Calculations on CaCo4In6 (I-42m) with DFT (r2SCAN) yield a crystallographic density Dx of 7.34 g/cm3.